First-principles data

* NiAs-type NbS [P6_3/mmc, no. 194]: DFT (r2SCAN) Re ε_r at 633 nm wavelength -5.7, absorptive part ε_2 of the complex permittivity for 633 nm light 20
* rock-salt InAs [Fm-3m, no. 225]: DFT (r2SCAN) Re ε_r at 633 nm wavelength 24, absorptive part ε_2 of the complex permittivity for 633 nm light 21
* Ca2Pt3CuSb4 [P-4m2]: DFT (r2SCAN) Re ε_r at 633 nm wavelength -2.0, absorptive part ε_2 of the complex permittivity for 633 nm light 8.0
* YbSn [P4/mmm, no. 123]: DFT (r2SCAN) Re ε_r at 633 nm wavelength -3.4, absorptive part ε_2 of the complex permittivity for 633 nm light 13
* Sc2Pt2Ga3Al [Cm, no. 8]: DFT (r2SCAN) Re ε_r at 633 nm wavelength -0.84, absorptive part ε_2 of the complex permittivity for 633 nm light 22
* Mg2Ga9Sn [P4/mmm, no. 123]: DFT (r2SCAN) Re ε_r at 633 nm wavelength -52, absorptive part ε_2 of the complex permittivity for 633 nm light 21
* Ba3Pd2Sb3 [Cmcm, no. 63]: r2SCAN+rVV10 Re ε_r at 633 nm wavelength 6.0, absorptive part ε_2 of the complex permittivity for 633 nm light 7.6
* VW4Cr5 [P4/mmm, no. 123]: DFT (r2SCAN) Re ε_r at 633 nm wavelength 4.6, absorptive part ε_2 of the complex permittivity for 633 nm light 35
* MgCu2Ga4 [C2/m, no. 12]: DFT (r2SCAN) Re ε_r at 633 nm wavelength -23, absorptive part ε_2 of the complex permittivity for 633 nm light 35
* NbMnNi2 [P4/mmm, no. 123]: DFT (r2SCAN) Re ε_r at 633 nm wavelength 10, absorptive part ε_2 of the complex permittivity for 633 nm light 37
* Hf2SnN MAX phase [P6_3/mmc, no. 194]: DFT (r2SCAN) Re ε_r at 633 nm wavelength 3.1, absorptive part ε_2 of the complex permittivity for 633 nm light 17
* TaNi12Ge3 [P4/mmm, no. 123]: DFT (r2SCAN) Re ε_r at 633 nm wavelength -12, absorptive part ε_2 of the complex permittivity for 633 nm light 28